According to rev-vdW-DF2//r2SCAN+rVV10, the removal of one surface atom as GaCl3(g) on initially bare GaN(10-10), after replacing 4.1 N per nm² by 3 Cl each (0.99 nm² cell) (remark: not checked against measurements; a rebuilt layer, which a real surface needn't reach; an upper bound) has a removal energy at the easiest site found, with any ligands taken from the surface of 1.65 eV.
At the HSE06//r2SCAN+rVV10 level, the removal of one surface atom as GeHCl2(g) on HCl-covered Ge(100), 6.3 molecules/nm² adsorbed on the clean p(2×2) buckled-dimer reconstruction (surface area of 1.28 nm² per cell) (remark: not checked against measurements; a rebuilt layer, which a real surface needn't reach; an upper bound) shows a removal energy at the easiest site found, with any ligands taken from the surface of 2.13 eV.
According to RPBE//r2SCAN+rVV10, the removal of one surface atom as ZrCl4(g) on HCl-dosed m-ZrO2(-111), initially clean, at an uptake of 6.8 HCl nm⁻² (surface area of 1.33 nm² per cell) (remark: not checked against measurements; a rebuilt layer, which a real surface needn't reach; an upper bound) has a removal energy at the easiest site found, with any ligands taken from the surface of 1.12 eV.
According to HSE06//r2SCAN+rVV10, the removal of one surface atom as SiF(g) on initially bare Si0.5Ge0.5(100), with buckled dimers (p(2×2)), after adsorbing 1.6 HF per nm² (1.23 nm² cell) (remark: not checked against measurements; an upper bound; one random arrangement of the alloy) has a removal energy at the easiest site found, with any ligands taken from the surface of 4.66 eV.
According to HSE06//r2SCAN+rVV10, the removal of one surface atom as H2O(g) on initially bare MgO(100) surface at HBr coverage of 11.4 nm⁻² (surface area of 1.41 nm² per cell) (remark: not checked against measurements; a rebuilt layer, which a real surface needn't reach; an upper bound) has a removal energy at the easiest site found, with any ligands taken from the surface of 0.69 eV.
According to r2SCAN+rVV10, the removal of one surface atom as CuH(g) on initially bare Cu(110), after adsorbing 5.6 H per nm² (0.72 nm² cell) (remark: not checked against measurements; an upper bound) has a removal energy at the easiest site found, with any ligands taken from the surface of 4.11 eV.
At the RPBE//r2SCAN+rVV10 level, the removal of one surface atom as Ni(g) on initially bare NiSi(010), in the setting Pnma, whose b is the shortest axis, after adsorbing 10.6 H per nm² (1.13 nm² cell) (remark: not checked against measurements; a rebuilt layer, which a real surface needn't reach; an upper bound; the starting surface has a lower form) shows a removal energy at the easiest site found, with any ligands taken from the surface of 4.91 eV.
At the r2SCAN+rVV10 level, the removal of one surface atom as Ti(g) on rearranged form of bare C54-TiSi2(001), after adsorbing 23.0 H per nm² (surface area of 1.57 nm² per cell) (remark: not checked against measurements; a rebuilt layer, which a real surface needn't reach; an upper bound) shows a removal energy at the easiest site found, with any ligands taken from the surface of 6.86 eV.
According to HSE06//r2SCAN+rVV10, the removal of one surface atom as ZnCl2(g) on amorphous InGaZnO4 with 12.0 HCl nm⁻² adsorbed on the clean surface (surface area of 1.16 nm² per cell) (remark: not checked against measurements; a rebuilt layer, which a real surface needn't reach; an upper bound; one patch of a glass that a learned potential made) has a removal energy at the easiest site found, with any ligands taken from the surface of 1.22 eV.
At the r2SCAN+rVV10 level, the removal of one surface atom as H2O(g) on HCl-dosed m-HfO2(-111), initially clean, at an uptake of 3.1 HCl nm⁻² (surface area of 1.31 nm² per cell) (remark: not checked against measurements; a rebuilt layer, which a real surface needn't reach; an upper bound) shows a removal energy at the easiest site found, with any ligands taken from the surface of 2.16 eV.
According to HSE06//r2SCAN+rVV10, the removal of one surface atom as AlF3(g) on AlN(10-10), with one OH on each top Al and one H on each top N, after replacing 6.5 OH per nm² by F (surface area of 0.93 nm² per cell) (remark: not checked against measurements; an upper bound; the starting surface has a lower form) has a removal energy at the easiest site found, with any ligands taken from the surface of 7.20 eV.
At the rev-vdW-DF2//r2SCAN+rVV10 level, the removal of one surface atom as InBr(g) on initially bare InP(110), after adsorbing 4.1 HBr per nm² (1.47 nm² cell) (remark: not checked against measurements; an upper bound) shows a removal energy at the easiest site found, with any ligands taken from the surface of 2.77 eV.
According to HSE06//r2SCAN+rVV10, the removal of one surface atom as H2O(g) on otherwise clean (10-10) surface of wurtzite ZnO at an adsorbed hydrogen coverage of 8.9 atoms nm⁻² (surface area of 1.34 nm² per cell) (remark: not checked against measurements; an upper bound) has a removal energy at the easiest site found, with any ligands taken from the surface of 1.55 eV.
According to rev-vdW-DF2//r2SCAN+rVV10, the removal of one surface atom as TiH(g) on clean TiN(100) surface after uptake of 2.8 H atoms/nm² (surface area of 0.71 nm² per cell) (remark: not checked against measurements; an upper bound) has a removal energy at the easiest site found, with any ligands taken from the surface of 8.32 eV.
According to RPBE//r2SCAN+rVV10, the removal of one surface atom as IrH(g) on H-covered Ir(111) at a coverage of 3.9 H atoms/nm², starting from the clean surface (surface area of 0.76 nm² per cell) (remark: not checked against measurements; an upper bound) has a removal energy at the easiest site found, with any ligands taken from the surface of 7.36 eV.
At the rev-vdW-DF2//r2SCAN+rVV10 level, the removal of one surface atom as H2O(g) on otherwise clean, siloxane-terminated (0001) surface of α-quartz SiO2 at an adsorbed HBr coverage of 1.4 nm⁻² (surface area of 1.44 nm² per cell) (remark: not checked against measurements; a rebuilt layer, which a real surface needn't reach; an upper bound) shows a removal energy at the easiest site found, with any ligands taken from the surface of 4.98 eV.
At the r2SCAN+rVV10 level, the removal of one surface atom as SiF2(g) on HF-covered Si(100), 5.1 molecules/nm² adsorbed on the clean p(2×2) buckled-dimer reconstruction (surface area of 1.18 nm² per cell) (remark: not checked against measurements; a rebuilt layer, which a real surface needn't reach; an upper bound) shows a removal energy at the easiest site found, with any ligands taken from the surface of 3.29 eV.
According to RPBE//r2SCAN+rVV10, the removal of one surface atom as SiH3(g) on 4H-SiC(0001), with one H on each top Si atom, after adsorbing 12.2 H per nm² (surface area of 0.98 nm² per cell) (remark: not checked against measurements; a rebuilt layer, which a real surface needn't reach; an upper bound; on the hexagonally stacked one of this polytype's two terraces) has a removal energy at the easiest site found, with any ligands taken from the surface of 2.57 eV.
At the RPBE//r2SCAN+rVV10 level, the removal of one surface atom as Pt(g) on clean Pt(111) slab (surface area of 0.80 nm² per cell) (remark: not checked against measurements; an upper bound; r2SCAN+rVV10's magnetism here may be an artefact) shows a removal energy at the easiest site found, with any ligands taken from the surface of 5.82 eV.
According to rev-vdW-DF2//r2SCAN+rVV10, the removal of one surface atom as SiCl4(g) on β-Si3N4(10-10) with 9.1 × 10¹⁴ Cl atoms/cm² adsorbed on the previously clean surface (surface area of 1.32 nm² per cell) (remark: not checked against measurements; a rebuilt layer, which a real surface needn't reach; an upper bound) has a removal energy at the easiest site found, with any ligands taken from the surface of 4.25 eV.
According to r2SCAN+rVV10, the removal of one surface atom as AlF3(g) on fluorinated α-Al2O3(0001) with 15.3 μ-F per nm², after adsorbing 2.9 HF/nm² (surface area of 1.37 nm² per cell) (remark: not checked against measurements; a rebuilt layer, which a real surface needn't reach; an upper bound) has a removal energy at the easiest site found, with any ligands taken from the surface of 3.69 eV.
At the rev-vdW-DF2//r2SCAN+rVV10 level, the removal of one surface atom as CH2(g) on initially unpassivated, dimerized diamond (100) in the symmetric (2×1) structure, after adsorbing 11.9 hydrogen atoms per nm² (surface area of 1.01 nm² per cell) (remark: not checked against measurements; an upper bound; r2SCAN+rVV10's magnetism here may be an artefact) shows a removal energy at the easiest site found, with any ligands taken from the surface of 10.17 eV.
According to r2SCAN+rVV10, the removal of one surface atom as Ni(g) on clean NiAl(110) surface after uptake of 1.1 S atoms/nm² (surface area of 0.92 nm² per cell) (remark: not checked against measurements; an upper bound) has a removal energy at the easiest site found, with any ligands taken from the surface of 5.73 eV.
According to r2SCAN+rVV10, the removal of one surface atom as Al(g) on S-covered Al(110) at a coverage of 1.1 S atoms/nm², starting from the clean surface (surface area of 0.90 nm² per cell) (remark: not checked against measurements; an upper bound) has a removal energy at the easiest site found, with any ligands taken from the surface of 4.17 eV.
At the r2SCAN+rVV10 level, the removal of one surface atom as Pd(g) on initially bare Pd(110), after adsorbing 7.0 Cl per nm² (0.86 nm² cell) (remark: not checked against measurements; an upper bound; its electronic state is in doubt; r2SCAN+rVV10's magnetism here may be an artefact) shows a removal energy at the easiest site found, with any ligands taken from the surface of 4.67 eV.
At the RPBE//r2SCAN+rVV10 level, the removal of one surface atom as Ru(g) on clean RuAl(110) surface after uptake of 1.0 Cl atoms/nm² (surface area of 1.00 nm² per cell) (remark: not checked against measurements; an upper bound; r2SCAN+rVV10's magnetism here may be an artefact) shows a removal energy at the easiest site found, with any ligands taken from the surface of 6.40 eV.
According to HSE06//r2SCAN+rVV10, the removal of one surface atom as LaCl3(g) on reconstructed hydroxylated hexagonal La2O3(0001) (OH-terminated) with 10.0 OH/nm² replaced by Cl (surface area of 1.20 nm² per cell) (remark: not checked against measurements; a rebuilt layer, which a real surface needn't reach; an upper bound) has a removal energy at the easiest site found, with any ligands taken from the surface of 4.04 eV.